m-ZrO₂, Ti_Zr–Oᵢ, q = -1, S = 1/2, approximately C1 symmetry by DD-PBE0 on HSE06 geometries (remark: this charge is never the stable one) → N↑ − N↓ summed over all O atoms 1.04 electrons, N↑ − N↓ summed over all Ti atoms 0.00 electrons, N↑ − N↓ summed over all Zr atoms -0.04 electrons
tetragonal rutile SnO₂, Sc_Sn, charge state 0, total spin 1/2, point group approx. Cs by r2SCAN on HSE06 geometries → N↑ − N↓ summed over all O atoms 1.04 electrons, N↑ − N↓ summed over all Sc atoms -0.01 electrons, N↑ − N↓ summed over all Sn atoms -0.03 electrons
rutile TiO₂, Rh_Ti, defect charge +1, total spin 1, approximate point group Cs by DD-PBE0 on HSE06 geometries → N↑ − N↓ summed over all O atoms 0.99 electrons, N↑ − N↓ summed over all Rh atoms 1.03 electrons, N↑ − N↓ summed over all Ti atoms -0.03 electrons
cubic Y₂O₃ (Ia3̄), Sn_Y, defect charge 0, S = 1/2, Y position (6 × O, d_avg = 2.28 Å), ~S₆ point symmetry by DD-PBE0 on HSE06 geometries (remark: this charge is never the stable one) → N↑ − N↓ summed over all O atoms 0.58 electrons, N↑ − N↓ summed over all Sn atoms 0.35 electrons, N↑ − N↓ summed over all Y atoms 0.07 electrons
alpha-quartz SiO₂, S_O–V_O, q = +1, S = 1/2, approximately C1 symmetry by HSE06 hybrid DFT (remark: this charge is never the stable one) → N↑ − N↓ summed over all O atoms 0.20 electrons, N↑ − N↓ summed over all S atoms 0.10 electrons, N↑ − N↓ summed over all Si atoms 0.69 electrons